Relaxed structures from a DFT study of Nb at the coincidence interface of Mo(110) with N-terminated WC-type TaN(0001)

They can include metastable forms and reference structures, such as a clean host or a free molecule. Learned potentials proposed many of the starting structures, and made any amorphous part.

A slab (Mo89N56NbTa42), relaxed in r2SCAN with the first 43 atoms held:
188
Lattice="0 7.7175 0 -13.6428 0 0 0 0 34.03" pbc="T T F"
Ta -7.311 0.34 13.397
Ta -13.247 1.516 13.412
Ta -2.503 2.002 13.376
Ta -5.38 2.527 13.371
Ta -8.296 3.112 13.43
Ta -0.578 4.255 13.393
Ta -3.467 4.739 13.373
Ta -6.343 5.292 13.394
Ta -12.262 6.477 13.447
Ta -1.54 6.986 13.381
Ta -4.421 7.488 13.366
Ta -10.272 0.92 13.471
Ta -11.268 3.704 13.487
Ta -9.288 5.874 13.455
N -6.949 1.996 14.668
N -7.91 4.771 14.691
N -5.987 6.945 14.685
N -8.869 7.511 14.684
N -12.034 0.483 14.808
N -1.248 0.929 14.797
N -4.09 1.382 14.767
N -9.873 2.564 14.752
N -13.005 3.226 14.801
N -2.207 3.646 14.785
N -5.044 4.138 14.751
N -0.305 5.943 14.792
N -3.147 6.373 14.777
N -10.993 5.407 14.867
Mo -2.553 1.939 16.229
Mo -5.4 2.187 16.242
Mo -0.736 4.326 16.245
Mo -3.5 4.634 16.224
Mo -1.613 6.983 16.233
Mo -4.436 7.294 16.222
Mo -13.432 1.659 16.27
Mo -9.119 4.539 16.331
Mo -6.352 4.677 16.347
Mo -12.505 6.724 16.314
Mo -10.798 1.793 16.408
Mo -8.129 2.03 16.39
Mo -9.86 7.12 16.394
Mo -7.203 7.239 16.376
Mo -11.783 4.179 16.456
Nb -11.541 2.045 5.466
N -11.871 0.389 6.365
N -9.948 2.589 6.379
N -12.835 3.139 6.368
N -1.135 0.958 6.498
N -4.078 1.509 6.508
N -7.023 2.037 6.515
N -2.105 3.729 6.495
N -5.039 4.26 6.513
N -7.989 4.776 6.518
N -10.902 5.353 6.518
N -0.188 5.9 6.491
N -3.108 6.465 6.49
N -6.021 6.996 6.517
N -8.982 7.574 6.535
Ta -7.369 0.379 7.531
Ta -2.43 2.051 7.504
Ta -5.429 2.585 7.53
Ta -3.427 4.782 7.496
Ta -6.404 5.318 7.544
Ta -9.313 5.871 7.511
Ta -1.446 6.992 7.479
Ta -4.413 7.549 7.516
Ta -8.364 3.115 7.619
Ta -0.446 4.216 7.603
Ta -12.21 6.435 7.6
Ta -10.249 0.906 7.704
Ta -13.203 1.463 7.678
Ta -11.245 3.73 7.704
N -11.894 0.379 9.147
N -1.166 0.919 9.13
N -4.113 1.447 9.099
N -7.047 2.017 9.127
N -2.14 3.665 9.104
N -5.095 4.204 9.111
N -8.016 4.759 9.144
N -0.186 5.87 9.129
N -3.138 6.416 9.096
N -6.077 6.964 9.11
N -9.966 2.576 9.16
N -12.856 3.124 9.15
N -10.939 5.336 9.186
N -8.992 7.537 9.171
Ta -7.356 0.352 10.518
Ta -13.205 1.473 10.546
Ta -2.487 2.009 10.489
Ta -5.407 2.552 10.493
Ta -8.331 3.115 10.541
Ta -0.536 4.227 10.518
Ta -3.46 4.76 10.481
Ta -6.384 5.31 10.508
Ta -9.305 5.875 10.548
Ta -1.512 6.974 10.491
Ta -4.435 7.511 10.483
Ta -10.28 0.917 10.576
Ta -11.254 3.682 10.583
Ta -12.231 6.437 10.551
N -4.101 1.439 11.928
N -7.022 2.002 11.95
N -2.166 3.661 11.941
N -5.072 4.196 11.935
N -3.132 6.406 11.928
N -6.043 6.954 11.938
N -11.914 0.386 12.01
N -1.197 0.916 11.953
N -9.958 2.574 12.019
N -12.886 3.147 11.996
N -8.001 4.767 11.971
N -10.939 5.342 12.026
N -0.219 5.895 11.969
N -8.978 7.521 11.989
Mo -0.846 0.586 18.5
Mo -6.304 0.712 18.495
Mo -3.575 0.687 18.474
Mo -1.766 3.199 18.495
Mo -7.239 3.282 18.494
Mo -4.483 3.28 18.48
Mo -13.589 5.703 18.544
Mo -8.165 5.827 18.525
Mo -2.664 5.805 18.477
Mo -5.4 5.855 18.477
Mo -11.802 0.551 18.596
Mo -9.061 0.661 18.605
Mo -12.706 3.113 18.619
Mo -9.973 3.195 18.625
Mo -10.877 5.729 18.611
Mo -5.415 1.982 20.74
Mo -2.687 1.954 20.735
Mo -3.6 4.541 20.729
Mo -4.499 7.121 20.733
Mo -1.785 7.086 20.745
Mo -13.616 1.923 20.777
Mo -10.867 1.918 20.818
Mo -8.127 1.941 20.788
Mo -11.795 4.486 20.81
Mo -9.034 4.5 20.796
Mo -6.316 4.547 20.76
Mo -0.88 4.51 20.762
Mo -12.7 7.063 20.787
Mo -9.952 7.062 20.801
Mo -7.215 7.1 20.769
Mo -11.79 0.642 23.009
Mo -3.603 0.647 22.954
Mo -0.879 0.646 22.985
Mo -9.042 0.656 23.005
Mo -6.319 0.655 22.98
Mo -12.7 3.215 23.009
Mo -9.964 3.223 23.009
Mo -7.219 3.242 23.009
Mo -4.506 3.219 22.973
Mo -1.797 3.221 22.983
Mo -13.617 5.79 22.999
Mo -10.866 5.792 23.018
Mo -8.137 5.807 23.014
Mo -5.425 5.787 22.982
Mo -2.693 5.794 22.965
Mo -13.609 1.938 25.245
Mo -8.145 1.923 25.179
Mo -5.433 1.954 25.212
Mo -2.69 1.953 25.199
Mo -11.786 4.502 25.249
Mo -3.622 4.539 25.223
Mo -0.877 4.513 25.234
Mo -9.963 7.06 25.229
Mo -7.195 7.069 25.235
Mo -4.493 7.092 25.157
Mo -1.794 7.104 25.241
Mo -10.863 1.909 25.264
Mo -9.025 4.479 25.252
Mo -6.315 4.51 25.267
Mo -12.7 7.076 25.251
Mo -3.684 0.708 27.341
Mo -9.953 3.151 27.327
Mo -1.811 3.234 27.341
Mo -4.41 3.287 27.314
Mo -8.248 5.702 27.337
Mo -2.715 5.856 27.312
Mo -11.783 0.614 27.364
Mo -8.977 0.562 27.36
Mo -0.888 0.678 27.356
Mo -12.671 3.235 27.362
Mo -10.861 5.773 27.354
Mo -0.002 5.779 27.357
Mo -6.751 1.769 27.519
Mo -5.879 7.167 27.528

A slab (Mo88N56NbTa42), relaxed in r2SCAN with the first 43 atoms held:
187
Lattice="0 7.7175 0 -13.6428 0 0 0 0 34.03" pbc="T T F"
Ta -7.311 0.34 13.397
Ta -13.247 1.516 13.412
Ta -2.503 2.002 13.376
Ta -5.38 2.527 13.371
Ta -8.296 3.112 13.43
Ta -0.578 4.255 13.393
Ta -3.467 4.739 13.373
Ta -6.343 5.292 13.394
Ta -12.262 6.477 13.447
Ta -1.54 6.986 13.381
Ta -4.421 7.488 13.366
Ta -10.272 0.92 13.471
Ta -11.268 3.704 13.487
Ta -9.288 5.874 13.455
N -6.949 1.996 14.668
N -7.91 4.771 14.691
N -5.987 6.945 14.685
N -8.869 7.511 14.684
N -12.034 0.483 14.808
N -1.248 0.929 14.797
N -4.09 1.382 14.767
N -9.873 2.564 14.752
N -13.005 3.226 14.801
N -2.207 3.646 14.785
N -5.044 4.138 14.751
N -0.305 5.943 14.792
N -3.147 6.373 14.777
N -10.993 5.407 14.867
Mo -2.553 1.939 16.229
Mo -5.4 2.187 16.242
Mo -0.736 4.326 16.245
Mo -3.5 4.634 16.224
Mo -1.613 6.983 16.233
Mo -4.436 7.294 16.222
Mo -13.432 1.659 16.27
Mo -9.119 4.539 16.331
Mo -6.352 4.677 16.347
Mo -12.505 6.724 16.314
Mo -10.798 1.793 16.408
Mo -8.129 2.03 16.39
Mo -9.86 7.12 16.394
Mo -7.203 7.239 16.376
Mo -11.783 4.179 16.456
N -1.131 0.949 6.517
N -4.055 1.506 6.498
N -6.983 2.056 6.526
N -12.826 3.148 6.547
N -2.105 3.708 6.507
N -5.031 4.263 6.503
N -7.957 4.809 6.543
N -0.157 5.908 6.531
N -3.08 6.466 6.499
N -6.007 7.019 6.512
N -11.853 0.388 6.557
N -9.905 2.596 6.564
N -10.879 5.349 6.565
N -8.931 7.561 6.554
Ta -2.457 2.037 7.529
Ta -5.387 2.59 7.528
Ta -3.433 4.795 7.524
Ta -6.365 5.344 7.542
Ta -1.482 6.996 7.541
Ta -4.41 7.551 7.521
Ta -7.344 0.38 7.556
Ta -10.271 0.921 7.597
Ta -13.181 1.476 7.572
Ta -8.321 3.133 7.576
Ta -11.241 3.676 7.599
Ta -0.509 4.236 7.557
Ta -9.296 5.885 7.591
Ta -12.211 6.433 7.587
N -1.173 0.915 9.124
N -4.11 1.458 9.104
N -7.05 2.009 9.132
N -2.151 3.668 9.113
N -5.091 4.213 9.109
N -8.026 4.767 9.15
N -0.197 5.879 9.139
N -3.129 6.421 9.106
N -6.071 6.968 9.118
N -11.9 0.367 9.166
N -9.968 2.568 9.173
N -12.867 3.125 9.156
N -10.934 5.325 9.175
N -8.999 7.526 9.162
Ta -7.361 0.352 10.521
Ta -13.203 1.473 10.536
Ta -2.483 2.011 10.494
Ta -5.409 2.554 10.493
Ta -8.336 3.112 10.542
Ta -0.534 4.226 10.519
Ta -3.458 4.762 10.489
Ta -6.385 5.311 10.509
Ta -1.508 6.977 10.504
Ta -4.433 7.515 10.487
Ta -10.284 0.916 10.566
Ta -11.256 3.676 10.572
Ta -9.31 5.872 10.559
Ta -12.229 6.434 10.555
N -4.101 1.441 11.929
N -2.164 3.663 11.944
N -5.073 4.197 11.937
N -3.132 6.407 11.933
N -6.044 6.954 11.939
N -11.914 0.385 12.007
N -1.191 0.92 11.956
N -7.022 2.002 11.95
N -9.959 2.572 12.016
N -12.886 3.145 11.994
N -8.001 4.765 11.974
N -10.94 5.336 12.027
N -0.217 5.893 11.973
N -8.981 7.523 11.99
Mo -0.846 0.588 18.5
Mo -6.304 0.713 18.493
Mo -3.573 0.688 18.474
Mo -1.765 3.2 18.496
Mo -7.238 3.284 18.494
Mo -4.482 3.281 18.48
Mo -13.589 5.705 18.545
Mo -8.164 5.829 18.525
Mo -2.663 5.806 18.477
Mo -5.398 5.856 18.477
Mo -11.802 0.553 18.597
Mo -9.06 0.662 18.604
Mo -12.706 3.115 18.62
Mo -9.973 3.196 18.626
Mo -10.877 5.73 18.61
Mo -5.411 1.984 20.74
Mo -2.686 1.956 20.737
Mo -3.597 4.543 20.729
Mo -4.498 7.122 20.73
Mo -1.784 7.089 20.75
Mo -13.615 1.926 20.779
Mo -10.866 1.922 20.817
Mo -8.126 1.943 20.785
Mo -11.797 4.49 20.812
Mo -9.033 4.504 20.794
Mo -6.315 4.548 20.758
Mo -0.879 4.513 20.765
Mo -12.698 7.067 20.786
Mo -9.952 7.066 20.801
Mo -7.213 7.103 20.767
Mo -11.792 0.644 23.011
Mo -0.876 0.648 22.987
Mo -9.042 0.66 23.001
Mo -6.319 0.659 22.977
Mo -3.598 0.653 22.96
Mo -12.699 3.218 23.01
Mo -9.964 3.227 23.006
Mo -7.217 3.246 23.003
Mo -4.506 3.224 22.972
Mo -1.795 3.224 22.985
Mo -13.619 5.791 23.006
Mo -10.867 5.795 23.016
Mo -8.136 5.811 23.01
Mo -5.419 5.792 22.98
Mo -2.692 5.798 22.967
Mo -8.145 1.928 25.171
Mo -5.43 1.951 25.201
Mo -2.691 1.955 25.198
Mo -11.782 4.51 25.249
Mo -9.022 4.484 25.246
Mo -3.612 4.537 25.227
Mo -0.871 4.522 25.236
Mo -12.693 7.086 25.247
Mo -9.96 7.066 25.227
Mo -7.195 7.074 25.233
Mo -4.5 7.091 25.153
Mo -1.795 7.109 25.243
Mo -10.859 1.913 25.259
Mo -13.616 1.951 25.256
Mo -6.317 4.518 25.265
Mo -3.695 0.721 27.343
Mo -9.936 3.161 27.323
Mo -4.499 3.297 27.283
Mo -8.234 5.696 27.328
Mo -2.726 5.877 27.311
Mo -11.773 0.625 27.369
Mo -8.986 0.564 27.359
Mo -0.875 0.655 27.359
Mo -12.642 3.241 27.361
Mo -13.637 5.8 27.357
Mo -10.855 5.785 27.351
Mo -6.779 1.784 27.513
Nb -1.812 3.244 27.471
Mo -5.877 7.181 27.526

A slab (Mo88N56NbTa42), relaxed in r2SCAN with the first 43 atoms held:
187
Lattice="0 7.7175 0 -13.6428 0 0 0 0 34.03" pbc="T T F"
Ta -7.311 0.34 13.397
Ta -13.247 1.516 13.412
Ta -2.503 2.002 13.376
Ta -5.38 2.527 13.371
Ta -8.296 3.112 13.43
Ta -0.578 4.255 13.393
Ta -3.467 4.739 13.373
Ta -6.343 5.292 13.394
Ta -12.262 6.477 13.447
Ta -1.54 6.986 13.381
Ta -4.421 7.488 13.366
Ta -10.272 0.92 13.471
Ta -11.268 3.704 13.487
Ta -9.288 5.874 13.455
N -6.949 1.996 14.668
N -7.91 4.771 14.691
N -5.987 6.945 14.685
N -8.869 7.511 14.684
N -12.034 0.483 14.808
N -1.248 0.929 14.797
N -4.09 1.382 14.767
N -9.873 2.564 14.752
N -13.005 3.226 14.801
N -2.207 3.646 14.785
N -5.044 4.138 14.751
N -0.305 5.943 14.792
N -3.147 6.373 14.777
N -10.993 5.407 14.867
Mo -2.553 1.939 16.229
Mo -5.4 2.187 16.242
Mo -0.736 4.326 16.245
Mo -3.5 4.634 16.224
Mo -1.613 6.983 16.233
Mo -4.436 7.294 16.222
Mo -13.432 1.659 16.27
Mo -9.119 4.539 16.331
Mo -6.352 4.677 16.347
Mo -12.505 6.724 16.314
Mo -10.798 1.793 16.408
Mo -8.129 2.03 16.39
Mo -9.86 7.12 16.394
Mo -7.203 7.239 16.376
Mo -11.783 4.179 16.456
N -1.132 0.949 6.517
N -4.056 1.506 6.498
N -6.983 2.056 6.526
N -12.827 3.148 6.547
N -2.106 3.708 6.507
N -5.032 4.263 6.503
N -7.958 4.809 6.543
N -0.158 5.907 6.531
N -3.08 6.466 6.5
N -6.008 7.019 6.512
N -11.854 0.388 6.557
N -9.906 2.596 6.564
N -10.879 5.349 6.565
N -8.932 7.561 6.554
Ta -2.457 2.037 7.53
Ta -5.388 2.59 7.528
Ta -3.433 4.795 7.524
Ta -6.366 5.344 7.542
Ta -1.483 6.996 7.541
Ta -4.41 7.551 7.522
Ta -7.344 0.38 7.556
Ta -10.271 0.921 7.597
Ta -13.181 1.476 7.572
Ta -8.321 3.133 7.576
Ta -11.241 3.676 7.599
Ta -0.509 4.236 7.557
Ta -9.297 5.885 7.591
Ta -12.211 6.433 7.587
N -1.173 0.915 9.124
N -4.11 1.458 9.104
N -7.05 2.01 9.132
N -2.151 3.668 9.113
N -5.091 4.213 9.109
N -8.026 4.768 9.15
N -0.197 5.879 9.139
N -3.129 6.421 9.106
N -6.071 6.968 9.118
N -11.9 0.367 9.166
N -9.968 2.568 9.173
N -12.867 3.125 9.156
N -10.934 5.325 9.175
N -8.999 7.526 9.162
Ta -7.361 0.352 10.521
Ta -13.203 1.473 10.536
Ta -2.483 2.011 10.494
Ta -5.409 2.554 10.493
Ta -8.336 3.112 10.542
Ta -0.534 4.226 10.519
Ta -3.458 4.762 10.489
Ta -6.385 5.311 10.509
Ta -1.508 6.977 10.504
Ta -4.433 7.515 10.487
Ta -10.284 0.916 10.566
Ta -11.256 3.676 10.572
Ta -9.31 5.872 10.559
Ta -12.229 6.434 10.555
N -4.101 1.441 11.929
N -2.164 3.663 11.944
N -5.073 4.197 11.937
N -3.132 6.407 11.933
N -6.044 6.954 11.939
N -11.914 0.385 12.007
N -1.191 0.92 11.956
N -7.023 2.002 11.95
N -9.959 2.572 12.016
N -12.885 3.145 11.994
N -8.001 4.765 11.974
N -10.94 5.336 12.027
N -0.218 5.893 11.973
N -8.982 7.523 11.99
Mo -0.845 0.586 18.5
Mo -6.305 0.713 18.494
Mo -3.575 0.688 18.473
Mo -1.765 3.199 18.494
Mo -7.24 3.284 18.494
Mo -4.482 3.281 18.479
Mo -13.588 5.704 18.543
Mo -8.166 5.828 18.525
Mo -2.663 5.805 18.477
Mo -5.4 5.855 18.477
Mo -11.802 0.551 18.596
Mo -9.061 0.662 18.605
Mo -12.705 3.113 18.62
Mo -9.973 3.196 18.625
Mo -10.877 5.729 18.613
Mo -5.415 1.983 20.739
Mo -2.686 1.955 20.734
Mo -3.6 4.542 20.727
Mo -4.499 7.122 20.73
Mo -1.783 7.086 20.743
Mo -13.615 1.924 20.777
Mo -10.867 1.919 20.82
Mo -8.13 1.942 20.789
Mo -11.796 4.488 20.811
Mo -9.036 4.502 20.799
Mo -6.317 4.549 20.758
Mo -0.879 4.51 20.762
Mo -12.698 7.065 20.79
Mo -9.953 7.064 20.805
Mo -7.217 7.103 20.769
Mo -3.6 0.648 22.95
Mo -11.789 0.642 23.014
Mo -0.879 0.648 22.985
Mo -9.043 0.658 23.01
Mo -6.319 0.657 22.976
Mo -12.697 3.217 23.013
Mo -9.97 3.225 23.011
Mo -7.223 3.24 23.005
Mo -4.505 3.222 22.968
Mo -1.797 3.224 22.981
Mo -13.617 5.792 23
Mo -10.867 5.796 23.024
Mo -8.136 5.805 23.015
Mo -5.427 5.791 22.977
Mo -2.692 5.796 22.963
Mo -4.491 7.096 25.148
Mo -13.611 1.94 25.242
Mo -8.143 1.925 25.175
Mo -5.424 1.961 25.191
Mo -2.69 1.955 25.201
Mo -9.027 4.476 25.241
Mo -3.623 4.546 25.218
Mo -0.88 4.512 25.236
Mo -9.96 7.053 25.245
Mo -7.199 7.082 25.244
Mo -1.797 7.106 25.24
Mo -10.855 1.899 25.279
Mo -11.791 4.502 25.254
Mo -6.311 4.521 25.27
Mo -12.707 7.075 25.251
Mo -3.693 0.707 27.336
Mo -9.972 3.17 27.328
Mo -1.811 3.229 27.334
Mo -4.449 3.296 27.293
Mo -8.176 5.612 27.308
Mo -10.866 5.777 27.345
Mo -2.721 5.856 27.313
Mo -11.831 0.61 27.37
Mo -0.895 0.676 27.363
Mo -12.676 3.229 27.366
Mo -0.016 5.777 27.359
Nb -8.961 0.526 27.513
Mo -6.738 1.797 27.481
Mo -5.864 7.122 27.509

A slab (Mo88N56NbTa42), relaxed in r2SCAN with the first 43 atoms held:
187
Lattice="0 7.7175 0 -13.6428 0 0 0 0 34.03" pbc="T T F"
Ta -7.311 0.34 13.397
Ta -13.247 1.516 13.412
Ta -2.503 2.002 13.376
Ta -5.38 2.527 13.371
Ta -8.296 3.112 13.43
Ta -0.578 4.255 13.393
Ta -3.467 4.739 13.373
Ta -6.343 5.292 13.394
Ta -12.262 6.477 13.447
Ta -1.54 6.986 13.381
Ta -4.421 7.488 13.366
Ta -10.272 0.92 13.471
Ta -11.268 3.704 13.487
Ta -9.288 5.874 13.455
N -6.949 1.996 14.668
N -7.91 4.771 14.691
N -5.987 6.945 14.685
N -8.869 7.511 14.684
N -12.034 0.483 14.808
N -1.248 0.929 14.797
N -4.09 1.382 14.767
N -9.873 2.564 14.752
N -13.005 3.226 14.801
N -2.207 3.646 14.785
N -5.044 4.138 14.751
N -0.305 5.943 14.792
N -3.147 6.373 14.777
N -10.993 5.407 14.867
Mo -2.553 1.939 16.229
Mo -5.4 2.187 16.242
Mo -0.736 4.326 16.245
Mo -3.5 4.634 16.224
Mo -1.613 6.983 16.233
Mo -4.436 7.294 16.222
Mo -13.432 1.659 16.27
Mo -9.119 4.539 16.331
Mo -6.352 4.677 16.347
Mo -12.505 6.724 16.314
Mo -10.798 1.793 16.408
Mo -8.129 2.03 16.39
Mo -9.86 7.12 16.394
Mo -7.203 7.239 16.376
Mo -11.783 4.179 16.456
N -1.132 0.949 6.517
N -4.056 1.506 6.498
N -6.983 2.056 6.526
N -12.827 3.147 6.546
N -2.106 3.708 6.506
N -5.032 4.263 6.503
N -7.958 4.809 6.543
N -0.158 5.907 6.531
N -3.081 6.466 6.499
N -6.008 7.018 6.512
N -11.854 0.388 6.556
N -9.906 2.595 6.564
N -10.88 5.349 6.565
N -8.932 7.56 6.554
Ta -2.457 2.037 7.529
Ta -5.388 2.59 7.528
Ta -3.433 4.795 7.524
Ta -6.365 5.344 7.542
Ta -1.482 6.996 7.541
Ta -4.41 7.551 7.521
Ta -7.344 0.38 7.556
Ta -10.271 0.921 7.597
Ta -13.181 1.476 7.572
Ta -8.321 3.133 7.576
Ta -11.241 3.676 7.599
Ta -0.509 4.236 7.557
Ta -9.297 5.885 7.591
Ta -12.211 6.433 7.587
N -1.173 0.915 9.124
N -4.109 1.458 9.104
N -7.05 2.01 9.132
N -2.151 3.668 9.113
N -5.091 4.213 9.109
N -8.026 4.767 9.15
N -0.197 5.879 9.139
N -3.129 6.421 9.106
N -6.071 6.968 9.118
N -11.9 0.367 9.166
N -9.968 2.568 9.173
N -12.867 3.125 9.156
N -10.934 5.325 9.175
N -8.999 7.526 9.162
Ta -7.361 0.352 10.521
Ta -13.203 1.473 10.536
Ta -2.483 2.011 10.493
Ta -5.409 2.554 10.493
Ta -8.336 3.112 10.542
Ta -0.534 4.226 10.519
Ta -3.458 4.762 10.489
Ta -6.385 5.311 10.509
Ta -1.508 6.977 10.504
Ta -4.433 7.515 10.487
Ta -10.284 0.916 10.566
Ta -11.256 3.676 10.572
Ta -9.31 5.872 10.558
Ta -12.229 6.434 10.555
N -4.101 1.441 11.929
N -2.164 3.663 11.944
N -5.073 4.197 11.937
N -3.132 6.407 11.933
N -6.044 6.954 11.939
N -11.914 0.385 12.007
N -1.191 0.92 11.956
N -7.022 2.002 11.95
N -9.959 2.572 12.016
N -12.886 3.145 11.994
N -8.001 4.765 11.974
N -10.94 5.336 12.027
N -0.218 5.894 11.973
N -8.981 7.523 11.99
Mo -0.847 0.587 18.5
Mo -6.305 0.712 18.5
Mo -3.575 0.689 18.472
Mo -1.766 3.201 18.493
Mo -7.239 3.283 18.496
Mo -4.484 3.28 18.482
Mo -13.589 5.704 18.543
Mo -8.164 5.828 18.526
Mo -2.666 5.805 18.48
Mo -5.4 5.855 18.479
Mo -11.802 0.551 18.596
Mo -9.061 0.661 18.603
Mo -12.706 3.113 18.619
Mo -9.971 3.196 18.627
Mo -10.877 5.728 18.61
Mo -5.412 1.982 20.74
Mo -2.692 1.954 20.737
Mo -3.6 4.539 20.726
Mo -4.503 7.118 20.739
Mo -1.786 7.086 20.743
Mo -13.615 1.923 20.774
Mo -10.866 1.919 20.818
Mo -8.125 1.946 20.794
Mo -11.795 4.489 20.809
Mo -9.035 4.504 20.795
Mo -6.317 4.548 20.762
Mo -0.881 4.51 20.759
Mo -12.701 7.064 20.784
Mo -9.948 7.064 20.804
Mo -7.218 7.104 20.769
Mo -11.792 0.642 23.006
Mo -3.598 0.649 22.951
Mo -0.878 0.646 22.982
Mo -9.047 0.656 23.005
Mo -6.32 0.657 22.98
Mo -12.701 3.218 23.005
Mo -9.966 3.224 23.006
Mo -7.222 3.238 23.009
Mo -4.519 3.226 22.989
Mo -1.796 3.218 22.978
Mo -13.618 5.789 22.995
Mo -10.869 5.798 23.014
Mo -8.126 5.802 23.031
Mo -5.425 5.794 22.981
Mo -2.694 5.795 22.962
Mo -13.61 1.938 25.241
Mo -8.146 1.936 25.171
Mo -5.411 1.925 25.212
Mo -2.68 1.944 25.195
Mo -11.79 4.506 25.245
Mo -3.593 4.528 25.22
Mo -0.877 4.509 25.229
Mo -12.703 7.076 25.247
Mo -9.974 7.071 25.227
Mo -7.213 7.112 25.249
Mo -4.493 7.086 25.152
Mo -1.791 7.101 25.235
Mo -10.868 1.914 25.259
Mo -9.057 4.497 25.254
Nb -6.319 4.517 25.431
Mo -3.672 0.681 27.346
Mo -9.956 3.154 27.324
Mo -4.364 3.227 27.343
Mo -2.719 5.849 27.307
Mo -11.793 0.619 27.367
Mo -9.009 0.578 27.372
Mo -0.886 0.671 27.357
Mo -12.677 3.238 27.358
Mo -1.806 3.223 27.357
Mo -10.878 5.778 27.376
Mo -8.317 5.751 27.379
Mo -0.004 5.773 27.354
Mo -6.745 1.751 27.518
Mo -5.903 7.163 27.541
